Calculated properties

CdMnSe2 in Pmm2 by PBE0 (remark: not the ground state) → computed band gap 2.0 eV
RbAsCl4 in C2 by WC → computed band gap 3.0 eV
MgAg₂SnSe₄ in I4̄2m, (100) plane strained biaxially by -0.5% by HSEsol → computed band gap 1.0 eV
CsZn4P3 in P4/mmm, +2.4% uniaxial strain along [001] by TPSS → computed band gap 0.3 eV